First-principles data

Within SCAN+rVV10, Y2ScInN4 (Pmmm) is found to have a conduction-band effective mass of 0.26 m0.
Cs2SrCl4 (I4/mmm) was studied in GGA-PBEsol, where its conduction-band effective mass equals 0.42 m0.
Cs2ZrCl4Br2 (C2/m) was studied in GGA-PBEsol (remark: doubtful), where its conduction-band effective mass equals 2.06 m0.
BaAl2S2Se2 (Cccm) was studied in HSE12s (remark: doubtful), where its conduction-band effective mass equals 0.68 m0.
Na2SrBr4 (C2/m) was studied in GGA-PBEsol, where its conduction-band effective mass equals 0.33 m0.
Within r2SCAN+rVV10+SOC, PbHg2ZnTe4 (P-4m2) (remark: doubtful: the gap is so narrow that the bands may be inverted) is found to have a conduction-band effective mass of 0.16 m0.
Within HSE06, Ti2Rh2BiAs (P-4m2) (remark: doubtful) is found to have a conduction-band effective mass of 3.81 m0.
ZrRuBr6 (P31m) was studied in TM, where its conduction-band effective mass equals 1.79 m0.
Within r²SCAN, CsCa4As3 (P4/mmm) is found to have a conduction-band effective mass of 0.46 m0.
LiAgMoO4 (I-4) was studied in GGA-PBEsol, where its conduction-band effective mass equals 0.91 m0.
Rb3InI4 (Cmmm) was studied in TASK, where its conduction-band effective mass equals 0.77 m0.
ScGaAl2N4 (P-42m) was studied in LDA, where its conduction-band effective mass equals 0.33 m0.
Within r²SCAN, BaYAgSSe2 (Cmcm) is found to have a conduction-band effective mass of 0.60 m0.
Within SCAN+rVV10, CdGe2ZnO4 (Pm) is found to have a conduction-band effective mass of 0.60 m0.
Within TASK, Ba2SrCaS4 (P2/m) (remark: doubtful) is found to have a conduction-band effective mass of 0.46 m0.
Cs2Sn2O3 (R-3m) was studied in GGA-PBEsol, where its conduction-band effective mass equals 0.27 m0.
Cs2Ag2SeTe (P-6m2) was studied in HSE06, where its conduction-band effective mass equals 0.15 m0.
MgHfIrAl (F-43m) was studied in r²SCAN, where its conduction-band effective mass equals 1.25 m0.
Within TASK, KNaCs2Se2 (P4mm) is found to have a conduction-band effective mass of 0.52 m0.
Within HISS, LiIrS2 (P-3m1) is found to have a conduction-band effective mass of 0.53 m0.
Within GGA-PBEsol, RbScF2BrCl (I4/mmm) (remark: doubtful) is found to have a conduction-band effective mass of 1.64 m0.
Within mTASK, In4PAsSb2 (Pmm2) is found to have a conduction-band effective mass of 0.03 m0.
Within r²SCAN, BaPtAs2O8 (C2/m) (remark: doubtful) is found to have a conduction-band effective mass of 1.45 m0.
Ca3LaY3O9 (R3) was studied in GGA-PBEsol, where its conduction-band effective mass equals 0.50 m0.